Calculated properties

Crystal & Space group & Case & Method & Remark & Result \\
\hline
the gas-phase dissociative electron attachment e⁻ + HfCl2(OMe) → HfCl(OMe) + Cl⁻ & - & - & B2GP-PLYP-D3(BJ)//ωB97X-D3(BJ) & not checked against measurements; the spin-orbit correction may lower a closed shell slightly too much & thermodynamic threshold energy at 0 K 1.59 eV \\
zinc-blende GaP & F-43m & Si on Ga's site, in its lowest form at each charge & DFT-r2SCAN & not checked against measurements & principal value of the isotropic elastic dipole tensor, P, for q = +1 and EF = E_VBM (positive = expansive) -1.4 eV \\